Relaxed structures from a DFT study of interstitial H near the interface of Al2O3 on In-terminated InP(001)

They can include metastable forms and reference structures, such as a clean host or a free molecule. Learned potentials proposed many of the starting structures, and made any amorphous part.

A periodic cell (Al58H3In56O98P48, charge -1), relaxed in HSE06:
263
Lattice="11.8136 0 0 0 11.8136 0 0.3338 0.4991 31.6408" pbc="T T T"
In 0.389 0.07 0.055
O 7.907 10.812 0.062
In 9.05 3.122 0.203
In 2.613 3.296 0.156
In 11.446 6.321 0.197
In 6.126 0.018 0.424
In 2.954 9.118 0.968
In 8.839 9.169 0.963
P 7.433 1.801 1.708
P 1.445 1.678 1.777
P 10.265 4.719 1.787
P 7.152 7.549 1.825
P 1.337 7.491 1.869
P 10.563 10.758 1.882
P 4.549 10.683 2.039
P 3.95 4.356 2.197
H 3.132 3.552 3.041
In 8.942 0.332 3.243
In 11.811 3.239 3.215
In 5.977 3.26 3.244
In 8.747 6.224 3.248
In 11.827 9.161 3.349
In 2.958 0.377 3.362
In 6.027 9.096 3.431
In 2.874 6.234 3.476
P 4.508 1.784 4.812
P 10.347 1.816 4.779
P 7.386 4.711 4.797
P 10.316 7.64 4.762
P 1.53 10.624 4.813
P 7.467 10.687 4.802
P 1.391 4.686 4.852
P 4.408 7.713 4.861
In 11.82 0.299 6.219
In 2.969 3.237 6.244
In 8.895 9.151 6.237
In 5.938 0.28 6.273
In 8.863 3.246 6.262
In 5.898 6.181 6.253
In 11.753 6.187 6.281
In 2.957 9.177 6.329
P 1.495 1.753 7.725
P 4.435 4.707 7.739
P 1.465 7.66 7.744
P 7.397 7.674 7.715
P 10.366 10.625 7.722
P 7.406 1.763 7.757
P 10.316 4.707 7.776
P 4.464 10.631 7.776
In 2.966 0.292 9.208
In 8.893 0.276 9.195
In 5.926 3.247 9.201
In 11.833 3.227 9.193
In 2.962 6.188 9.186
In 8.857 6.21 9.205
In 5.933 9.131 9.207
In 11.819 9.148 9.2
P 10.376 1.74 10.683
P 4.45 1.77 10.676
P 1.482 4.725 10.668
P 7.403 4.726 10.683
P 4.463 7.63 10.674
P 10.363 7.657 10.687
P 1.478 10.624 10.677
P 7.421 10.605 10.675
In 5.962 0.304 12.116
In 2.962 3.252 12.114
In 8.91 3.253 12.112
In 2.944 9.1 12.082
In 8.884 9.122 12.143
In 11.83 0.266 12.184
In 5.95 6.188 12.175
In 11.834 6.182 12.168
P 4.448 10.578 13.486
P 1.484 1.812 13.61
P 7.445 1.798 13.582
P 4.458 4.686 13.607
P 10.381 4.68 13.648
P 1.499 7.671 13.642
P 10.328 10.586 13.643
P 7.475 7.622 13.665
In 3.018 0.278 14.915
In 5.969 9.205 14.971
In 8.896 0.33 15.076
In 5.927 3.207 15.073
In 2.981 6.148 15.057
In 11.753 9.064 15.126
In 11.826 3.228 15.18
In 8.938 6.108 15.178
P 4.635 1.493 16.445
P 4.598 7.61 16.434
P 1.401 10.767 16.377
P 7.274 10.784 16.472
P 7.415 4.599 16.636
P 1.557 4.718 16.598
P 10.391 1.681 16.655
P 10.488 7.472 16.736
In 2.953 9.133 17.431
In 8.806 9.127 17.531
In 3.04 2.949 17.647
In 6.302 6.451 17.957
In 0.301 0.458 18.173
In 8.817 3.002 18.164
O 1.489 7.954 18.349
In 6.045 0.351 18.446
In 0.473 6.173 18.465
O 7.287 8.117 18.584
O 1.504 2.033 18.761
O 7.772 1.399 19.131
O 4.426 3.303 19.146
H 9.572 4.081 19.282
O 2.691 10.127 19.299
O 8.63 10.222 19.352
O 4.317 0.661 19.732
O 3.36 5.967 19.668
Al 1.32 8.992 19.742
O 5.639 10.243 19.806
O 0.688 4.586 19.896
O 6.048 5.811 19.946
Al 7.138 9.289 19.915
Al 4.579 4.801 19.997
O 11.431 9.335 19.999
O 11.52 11.782 20.084
Al 1.107 2.908 20.225
Al 10.101 10.644 20.325
Al 3.982 10.827 20.312
O 11.712 6.923 20.607
Al 4.362 2.208 20.729
Al 7.947 1.394 20.944
O 11.387 2.454 20.965
O 6.233 2.152 21.104
Al 3.065 6.776 21.145
O 2.254 8.298 21.086
O 2.579 2.909 21.213
O 9.509 0.426 21.327
Al 0.42 5.475 21.386
O 7.143 8.208 21.365
Al 6.18 6.691 21.522
Al 10.957 8.32 21.488
O 4.733 3.983 21.575
O 9.554 9.523 21.595
O 8.513 3.035 21.675
Al 11.346 0.8 21.811
O 3.178 10.609 21.969
Al 10.24 3.236 22.104
Al 6.673 3.64 22.11
O 2.084 5.616 22.124
O 4.522 6.875 22.127
O 7.279 11.919 22.107
O 4.257 1.127 22.31
O 10.902 4.861 22.385
O 1.232 0.869 22.521
O 6.891 5.406 22.523
Al 3.042 4.046 22.58
O 9.852 7.361 22.607
Al 2.147 9.223 22.611
Al 8.456 8.536 22.663
O 0.33 9.026 22.668
Al 5.93 1.031 22.784
Al 8.925 11.477 22.99
Al 2.839 12.09 22.974
O 10.822 11.427 23.2
O 10.962 2.225 23.378
O 6.468 2.63 23.547
Al 10.224 6.006 23.638
O 1.59 3.687 23.747
O 2.868 8.064 23.765
O 8.515 9.943 23.841
Al 1.036 1.994 23.938
O 4.126 4.71 23.861
Al 3.803 6.527 23.978
O 7.587 7.667 23.992
Al 11.756 10.191 23.97
O 8.779 1.084 24.117
Al 7.196 5.982 24.222
O 1.779 10.306 24.204
O 8.9 5.149 24.379
O 6.106 0.388 24.549
O 2.774 1.2 24.511
O 11.71 6.32 24.571
Al 7.277 1.693 24.78
Al 1.17 5.067 24.861
O 5.297 6.81 24.858
Al 10.269 1.576 25.042
Al 2.393 8.951 25.225
Al 8.149 8.909 25.276
O 12.049 1.363 25.37
Al 5.023 4.511 25.375
O 6.765 4.709 25.37
O 2.608 5.913 25.383
O 10.992 9.522 25.4
O 6.338 9.531 25.56
O 9.45 7.531 25.697
Al 8.512 4.075 25.815
Al 11.368 7.732 25.85
O 10.205 3.265 25.877
Al 3.667 1.365 26.04
Al 6.034 11.2 26.024
O 4.616 2.912 26.105
Al 5.389 8.134 26.064
O 7.804 2.453 26.219
O 1.247 8.279 26.345
O 3.72 8.756 26.327
O 1.024 4.251 26.43
O 9.722 12.205 26.413
O 4.534 11.783 26.713
O 8.582 9.66 26.875
Al 10.258 10.461 26.89
Al 0.718 0.944 26.98
O 4.531 5.275 27.003
Al 2.62 5.064 27.142
Al 11.375 3.573 27.193
O 11.114 6.539 27.189
Al 9.35 6.609 27.198
O 6.609 7.408 27.18
O 12.042 11.142 27.227
O 2.365 1.409 27.273
O 8.739 4.976 27.34
O 6.897 12.051 27.354
Al 8.435 1.16 27.495
Al 2.587 8.067 27.725
Al 4.85 3.594 27.867
O 11.533 1.989 28.003
O 1.918 6.401 28.105
Al 5.636 6.262 28.223
Al 7.649 8.781 28.237
O 3.095 3.756 28.312
O 4.17 7.516 28.442
O 10.795 9.416 28.437
O 6.297 4.509 28.525
Al 5.363 12.124 28.519
O 4.873 2.035 28.631
O 8.867 2.542 28.615
Al 12.076 6.122 28.575
O 8.864 7.428 28.616
O 6.083 9.623 28.601
Al 8.06 4.108 28.783
O 11.648 4.415 28.77
O 1.963 9.512 28.826
Al 0.368 10.393 28.794
Al 3.046 1.906 28.893
O 9.172 11.995 28.949
Al 10.474 1.336 29.33
O 3.667 11.91 29.3
Al 5.173 8.469 29.545
Al 9.987 8.37 29.682
O 8.439 9.463 29.75
O 6.129 7.003 29.834
O 11.464 7.103 29.826
Al 3.007 10.465 29.935
O 11.712 11.784 29.853
Al 8.016 11.129 29.958
O 6.438 11.997 29.998
O 1.787 2.215 30.141
Al 0.513 3.471 30.136
O 8.412 4.677 30.393
O 10.884 2.482 30.715
O 4.141 9.312 30.672
H 4.359 3.567 30.819
O 1.16 4.748 31.168
O 10.335 8.445 31.446
O 2.082 10.828 31.383
In 6.658 5.719 31.499

A periodic cell (Al116H5In112O196P96, charge +1), relaxed in HSE06:
525
Lattice="11.8136 11.8136 0 -11.8136 11.8136 0 0.3338 0.4991 31.6408" pbc="T T T"
In -5.386 5.712 0.003
In -0.389 6.284 0.137
O -3.918 10.816 0.09
O 7.862 10.816 0.081
In 0.52 11.944 0.069
In -2.871 3.061 0.174
In -11.456 11.796 0.203
In -2.804 14.865 0.164
In 2.749 15.13 0.231
In -0.299 18.105 0.168
In 6.061 11.831 0.424
In -5.7 11.818 0.467
In -2.891 9.213 0.903
In 8.894 9.21 0.868
In -8.861 9.086 0.979
In 2.929 9.076 0.978
H -7.643 15.612 1.374
P 4.522 16.556 1.567
P -1.555 4.648 1.715
P -4.339 13.561 1.737
P 7.394 13.57 1.715
P -1.502 16.459 1.71
P 1.532 1.701 1.761
P 1.376 7.366 1.813
P -4.495 7.475 1.779
P 7.349 7.473 1.812
P 1.552 13.518 1.822
P 1.382 19.228 1.845
P -1.149 10.731 1.862
P 10.578 10.712 1.942
P -6.903 16.695 1.881
P -7.244 10.619 2.047
P 4.545 10.616 2.038
In 0.003 3.2 3.171
In -2.789 12.08 3.233
In 8.932 12.136 3.244
In 0.033 15.002 3.202
In 5.891 15.079 3.162
In 3.081 17.885 3.23
In -2.977 6.089 3.282
In 3.038 6.088 3.29
In 0.071 9.068 3.316
In -2.894 17.915 3.285
In -5.816 8.976 3.388
In 5.977 8.998 3.38
In 2.98 12.132 3.387
In -8.782 12.174 3.355
In -5.645 15.044 3.373
In 0.095 20.902 3.352
P -1.428 1.775 4.747
P 1.548 4.588 4.701
P -1.438 7.565 4.726
P -4.291 10.557 4.701
P 7.502 10.561 4.711
P 1.563 16.435 4.697
P -4.436 4.63 4.755
P -7.379 7.583 4.795
P 4.452 7.576 4.809
P 1.57 10.534 4.79
P -10.222 10.6 4.774
P -7.231 13.592 4.767
P -1.404 13.57 4.769
P 4.538 13.579 4.753
P -1.408 19.405 4.755
P -4.264 16.495 4.885
In 0.052 0.256 6.198
In -2.918 3.203 6.236
In 3.036 3.184 6.24
In -5.862 6.122 6.248
In 0.081 6.112 6.184
In -2.865 9.077 6.219
In 8.948 9.094 6.225
In -5.784 12.022 6.2
In 0.065 12.041 6.21
In 6.001 12.04 6.193
In 3.017 14.998 6.232
In 0.113 17.934 6.197
In 5.979 6.131 6.275
In -8.788 9.118 6.27
In 3.022 9.095 6.29
In -2.818 14.989 6.324
P 1.547 1.706 7.689
P -1.406 4.665 7.685
P 4.494 4.655 7.72
P -4.367 7.619 7.687
P 1.53 7.59 7.699
P 7.46 7.636 7.707
P -7.282 10.585 7.702
P -1.404 10.561 7.691
P 4.526 10.581 7.703
P 10.413 10.58 7.685
P -4.346 13.501 7.72
P 1.549 13.51 7.695
P 7.451 13.51 7.704
P -1.346 16.494 7.736
P 4.479 16.468 7.717
P 1.543 19.434 7.701
In 0.065 3.183 9.166
In 3.017 6.134 9.181
In -2.877 6.15 9.159
In -5.831 9.089 9.182
In 0.057 9.08 9.169
In 5.982 9.1 9.191
In -8.787 12.048 9.17
In -2.868 12.024 9.19
In 3.026 12.043 9.175
In 8.937 12.042 9.177
In -5.829 14.991 9.18
In 0.099 14.987 9.199
In 5.972 14.996 9.175
In -2.862 17.969 9.171
In 3.02 17.956 9.179
In 0.058 20.909 9.168
P -1.397 1.701 10.649
P -4.355 4.675 10.629
P 1.522 4.678 10.644
P -7.302 7.597 10.649
P 4.51 7.595 10.646
P -10.288 10.581 10.635
P 1.524 10.57 10.635
P -7.321 13.531 10.645
P 4.492 13.529 10.647
P -4.348 16.492 10.631
P -1.405 7.605 10.655
P -4.354 10.556 10.657
P 7.463 10.568 10.656
P -1.391 13.508 10.656
P 1.541 16.501 10.661
P -1.397 19.433 10.661
In -2.867 3.21 12.095
In 3.002 3.203 12.097
In -5.81 6.139 12.144
In 6.003 6.14 12.143
In -2.89 9.068 12.128
In 2.983 9.057 12.069
In 8.925 9.077 12.128
In -5.816 12.071 12.105
In 5.999 12.074 12.109
In -2.863 15.021 12.096
In 3.013 15.017 12.107
In 2.983 20.875 12.068
In 0.062 6.137 12.157
In 0.064 12.029 12.161
In 11.874 12.038 12.157
In 0.065 17.956 12.16
P -7.339 10.544 13.474
P 4.477 10.542 13.473
P 1.514 1.774 13.591
P -1.405 4.643 13.628
P 4.497 4.65 13.579
P -4.309 7.58 13.646
P 1.53 7.635 13.625
P 7.505 7.583 13.643
P -1.45 10.546 13.616
P 10.364 10.553 13.617
P -4.342 13.576 13.562
P 1.516 13.585 13.591
P 7.473 13.577 13.567
P -1.404 16.46 13.627
P 4.503 16.465 13.587
P 1.531 19.455 13.629
In -8.772 12.054 14.913
In 3.044 12.052 14.912
In 3.013 6.109 15.043
In -5.822 9.164 14.963
In 5.992 9.164 14.964
In 3.013 17.925 15.043
In -0.032 9.032 15.117
In -2.896 12.098 15.056
In 8.918 12.099 15.062
In -5.858 14.986 15.067
In 5.958 14.986 15.073
In -0.034 20.85 15.118
In 0.036 3.191 15.166
In -2.847 6.072 15.169
In 0.035 15.004 15.163
In -2.848 17.887 15.168
P 4.61 7.582 16.435
P 1.416 10.742 16.375
P -7.164 13.283 16.447
P 4.649 13.282 16.448
P 4.608 19.397 16.435
P 1.413 22.56 16.378
P -4.538 10.767 16.458
P 7.275 10.766 16.461
P 1.569 4.693 16.586
P -1.413 13.463 16.634
P 10.402 13.464 16.639
P -4.379 16.391 16.63
P 7.437 16.391 16.633
P 1.567 16.507 16.583
P -1.312 7.451 16.729
P -1.315 19.267 16.729
In 2.962 9.104 17.444
In 2.959 20.919 17.443
In -3.005 9.11 17.525
In 8.806 9.109 17.532
In -8.771 14.737 17.65
In 3.038 14.736 17.647
In -5.498 6.428 17.956
In 6.317 6.427 17.959
In 0.308 0.444 18.17
In 0.309 12.256 18.163
In -2.989 14.782 18.152
In 8.826 14.784 18.155
O 1.484 7.943 18.36
In 0.474 17.971 18.448
O 1.478 19.76 18.358
In 0.476 6.157 18.451
In -5.778 12.152 18.456
In 6.034 12.152 18.458
O -4.528 8.104 18.582
O 7.285 8.102 18.592
O 1.492 2.031 18.771
O 1.488 13.846 18.77
O -4.063 13.209 19.142
O 7.753 13.208 19.14
O -7.403 15.119 19.156
O 4.404 15.121 19.154
H -2.224 4.03 19.285
O -9.136 10.122 19.302
O 2.679 10.121 19.302
O -3.2 10.219 19.342
H -2.227 15.84 19.285
O 8.613 10.217 19.35
O 3.335 5.971 19.676
Al 1.302 8.988 19.747
O 4.3 12.48 19.748
O 3.327 17.786 19.673
Al 1.297 20.804 19.745
O -6.189 10.248 19.797
O 5.624 10.247 19.804
O -7.51 12.481 19.752
O 0.662 4.591 19.902
Al -4.691 9.285 19.902
Al 7.122 9.285 19.912
O 0.654 16.404 19.898
Al 4.557 4.808 20.001
O -0.399 9.343 20.003
Al 4.55 16.624 19.997
O -5.784 17.628 19.956
O 6.022 17.631 19.95
O -0.405 21.156 20.005
O -0.318 11.79 20.074
O 11.496 11.789 20.081
Al 1.089 2.914 20.23
Al 1.085 14.728 20.23
Al -1.737 10.645 20.317
Al 10.077 10.645 20.322
Al -7.853 10.831 20.315
Al 3.96 10.832 20.318
O -0.12 6.937 20.62
O -0.124 18.751 20.619
Al -7.466 14.032 20.739
Al 4.339 14.033 20.736
O -0.438 2.46 20.993
Al -3.888 13.225 20.954
Al 7.923 13.223 20.951
O -0.437 14.272 21.004
Al 3.038 6.786 21.148
O 2.237 8.312 21.101
O -5.598 13.984 21.122
O 6.21 13.979 21.116
Al 3.033 18.602 21.145
O 2.229 20.128 21.1
O 2.559 2.917 21.224
O 2.554 14.736 21.222
O -2.326 12.253 21.328
O 9.488 12.253 21.332
Al 0.392 5.486 21.389
O -4.698 8.22 21.365
O 7.119 8.218 21.377
Al 0.391 17.3 21.385
Al -5.662 6.704 21.522
Al 6.157 6.698 21.527
Al -0.879 8.33 21.494
Al -0.881 20.143 21.496
O -2.281 9.532 21.594
O -7.103 15.815 21.587
O 4.709 15.814 21.582
O -2.282 21.35 21.606
O -3.32 14.863 21.694
O 8.489 14.863 21.686
Al -0.48 12.599 21.781
Al 11.326 12.606 21.79
O -8.669 10.636 21.978
O 3.147 10.636 21.98
Al -1.6 3.245 22.113
O 2.057 5.631 22.136
O 4.497 6.884 22.136
O 7.26 11.946 22.13
O -4.549 11.955 22.143
Al -1.595 15.057 22.129
Al -5.157 15.473 22.119
Al 6.644 15.476 22.113
O 2.054 17.446 22.131
O 4.492 18.707 22.131
O -7.574 12.969 22.336
O 4.23 12.971 22.331
O -0.944 4.875 22.393
O -0.939 16.691 22.395
O -10.619 12.703 22.539
O 1.197 12.705 22.541
O -4.936 17.239 22.543
O 6.868 17.242 22.536
Al 3.019 4.06 22.583
O -1.999 7.377 22.619
Al 2.126 9.243 22.621
Al 3.013 15.876 22.585
O -1.993 19.19 22.629
Al 2.119 21.059 22.621
Al -3.389 8.559 22.663
Al 8.429 8.555 22.674
O 0.306 9.04 22.68
O 0.301 20.855 22.681
Al -5.902 12.876 22.81
Al 5.906 12.873 22.793
Al -2.901 11.512 23.001
Al 8.904 11.501 22.997
Al -9.001 12.125 22.975
Al 2.811 12.122 22.987
O -1.006 11.453 23.193
O 10.8 11.455 23.209
O -0.894 2.278 23.426
O -0.889 14.108 23.45
Al -1.63 6.014 23.636
O -5.361 14.477 23.568
O 6.445 14.474 23.557
Al -1.616 17.825 23.642
O 1.559 3.708 23.753
O 2.853 8.089 23.782
O -3.32 9.973 23.84
O 1.562 15.523 23.763
O 2.843 19.904 23.78
Al 0.976 2.026 23.938
O 4.095 4.729 23.873
O 8.493 9.969 23.853
Al 0.977 13.839 23.946
O 4.093 16.554 23.863
Al 3.778 6.547 23.962
O -4.271 7.705 24.005
O 7.561 7.696 24.023
Al -0.079 10.216 23.966
Al 3.771 18.365 23.961
Al -0.089 22.023 23.973
O 8.756 12.906 24.149
Al -4.648 6.013 24.23
O 1.75 10.317 24.227
O -3.041 12.912 24.158
Al -4.629 17.817 24.237
O 1.74 22.13 24.231
O -2.949 5.195 24.44
O -2.932 17.002 24.446
O -9.075 13.027 24.525
O 2.737 13.029 24.535
O -0.154 6.354 24.577
O -5.725 12.246 24.599
O 6.081 12.235 24.573
O -0.148 18.162 24.597
Al 1.123 5.098 24.84
Al -4.541 13.544 24.794
Al 7.255 13.538 24.783
O 5.266 6.826 24.864
Al 1.131 16.905 24.863
O 5.256 18.649 24.864
Al 10.215 13.44 25.074
Al -1.585 13.455 25.103
Al 2.362 8.958 25.243
Al 2.354 20.771 25.242
Al -3.693 8.96 25.272
Al 8.129 8.951 25.287
O 0.188 1.442 25.409
O 2.559 5.938 25.375
O -0.858 9.569 25.404
O 0.199 13.239 25.411
Al -6.822 16.368 25.382
Al 4.969 16.381 25.386
O -5.083 16.569 25.411
O 6.711 16.573 25.401
O 2.565 17.755 25.384
O -0.859 21.379 25.419
O -5.503 9.577 25.591
O 6.316 9.563 25.596
O -2.427 7.598 25.73
Al -0.501 7.773 25.848
O -2.412 19.403 25.758
O -1.693 3.302 25.944
Al -3.386 4.127 25.884
Al -3.354 15.941 25.898
Al -0.494 19.574 25.87
Al -6.452 8.167 26.046
Al 6.022 11.243 26.047
Al -8.159 13.206 26.027
O -1.659 15.134 25.985
Al 5.369 8.152 26.05
Al -5.773 11.252 26.08
Al 3.638 13.215 26.051
O -7.236 14.769 26.134
O 4.547 14.788 26.128
O -4.04 14.308 26.239
O 7.742 14.305 26.231
O 0.972 4.283 26.424
O 1.203 8.309 26.371
O 3.69 8.736 26.362
O 1.201 20.127 26.381
O 3.684 20.566 26.358
O -2.127 12.285 26.499
O 9.687 12.288 26.491
O 0.992 16.098 26.452
O 4.519 11.824 26.738
O -7.279 11.846 26.766
O -3.268 9.734 26.876
O 8.553 9.717 26.899
Al -1.587 10.523 26.875
Al 10.22 10.519 26.885
Al 0.692 0.983 26.984
O 4.464 5.325 27.005
Al 0.711 12.789 26.992
O 4.456 17.143 27.016
Al 2.568 5.092 27.105
Al 2.575 16.902 27.137
Al -0.477 3.591 27.18
Al -2.534 6.65 27.209
O -0.77 6.566 27.171
O -5.3 7.465 27.248
O 0.214 11.176 27.235
Al -0.44 15.401 27.242
O -0.754 18.355 27.203
Al -2.516 18.455 27.234
O 6.522 7.455 27.26
O -9.475 13.242 27.263
O 2.348 13.257 27.302
O 0.189 23.006 27.26
O -3.211 5.049 27.422
O -4.922 12.104 27.438
O 6.881 12.079 27.402
O -3.204 16.864 27.436
Al -3.423 13.112 27.594
Al 8.362 13.101 27.57
Al 2.557 8.078 27.742
Al 2.56 19.903 27.742
Al -7.038 15.465 27.88
Al 4.769 15.465 27.886
O -0.286 2.022 28.078
O 1.881 6.413 28.1
O -0.304 13.809 28.05
O 1.895 18.242 28.108
Al -4.188 8.868 28.231
O 3.022 3.787 28.304
Al 5.514 6.32 28.266
Al 7.641 8.843 28.254
Al 5.515 18.145 28.266
O -1.04 9.445 28.41
O 3.029 15.61 28.366
O -1.028 21.243 28.43
Al 0.214 6.146 28.527
O 4.121 7.539 28.544
Al 5.34 12.184 28.523
O 4.117 19.37 28.539
O -3.01 7.48 28.635
O -5.746 9.697 28.629
Al -6.465 12.201 28.555
O 4.845 13.898 28.625
O -5.684 16.441 28.638
O 6.126 16.443 28.634
Al 0.245 17.945 28.555
O -0.295 4.459 28.735
O 6.097 9.672 28.668
O -6.982 13.925 28.691
O 8.534 14.483 28.734
O -2.992 19.274 28.666
O 1.97 9.523 28.847
Al 0.38 10.369 28.764
O -3.284 14.498 28.755
O -0.164 16.243 28.821
Al 0.375 22.189 28.779
Al -8.805 13.742 28.855
Al 3.028 13.743 28.928
Al -3.955 16.072 28.901
Al 7.854 16.063 28.895
O 1.965 21.356 28.855
O -2.628 12.143 29.05
O 9.156 12.097 29.014
O 3.653 11.947 29.325
O -8.191 11.978 29.328
Al -1.169 13.034 29.421
Al 10.586 13.014 29.398
Al -1.839 8.407 29.649
Al 5.148 8.542 29.572
Al -6.67 8.565 29.558
O -3.366 9.548 29.736
Al -1.811 20.202 29.675
O -0.371 7.135 29.78
O 8.466 9.521 29.772
O -0.353 18.915 29.818
O -5.745 7.093 29.942
O -0.035 11.711 29.903
O -0.044 23.548 29.917
Al 0.358 3.465 30.046
O 6.068 7.068 29.959
Al -8.829 10.526 29.967
Al 2.998 10.502 29.956
Al -3.807 11.209 29.972
Al 7.978 11.179 29.963
O -5.405 12.042 30.049
O 6.403 12.038 30.017
O 1.754 2.3 30.118
O 1.719 13.965 30.147
Al 0.554 15.307 30.173
O -3.729 4.818 30.617
O -3.681 16.638 30.617
O -1.011 2.458 30.699
O -7.668 9.401 30.696
O 4.144 9.37 30.703
O -0.921 14.304 30.727
H 4.266 14.86 30.854
H -7.567 15.875 30.889
O 0.983 4.743 31.099
O 1.267 16.547 31.205
O -1.493 8.419 31.411
O -9.721 10.841 31.446
O 2.107 10.833 31.428
O -1.442 20.253 31.43
In 2.721 3.687 31.536
In -4.903 18.073 31.621
